Benchmark for LuTe2 (P4/nmm)

Lattice constant a. Calculations give 4.349 Å with GGA-PBEsol and 4.41 Å with r²SCAN. Measurements give 4.222 Å (Cu2Sb type).

Lattice constant c. Calculations give 8.708 Å with r²SCAN and 8.585 Å with GGA-PBEsol. In the lab it is 8.807 Å (Cu2Sb type).